1. an extra Zn atom in amorphous Zr2Al2O7, charge +1, mean over cells' lowest sites: r²SCAN (remark: this method missed its lab check; a learned potential made the glass; charge or spin leaves the guest in some cells) shortest Zn–X distance (X = any atom) 1.98 angstrom
2. single interstitial Zn atom in a-SiOCN:H with 11% H, charge +2, mean over cells' lowest sites: r²SCAN (remark: this method missed its lab check; the glass is a bond-switching model) shortest Zn–X distance (X = any atom) 2.00 angstrom